We ran HSE06 on CdZn$_{4}$S$_{3}$Te$_{2}$ (space group R3m, #160) ((11$\bar{2}$0) in-plane biaxial strain of +1.5%) and found that its calculated smallest direct gap is 1.091 eV, its energy relative to the unstrained structure is 3.621 meV atom⁻¹ and its average of the two in-plane principal stresses (tension taken as positive) is 1.563 GPa.
When NaMg$_{4}$Sb$_{3}$ (space group R$\bar{3}$m, #166) is calculated with HSE06, the calculated smallest direct gap is 1.451 eV.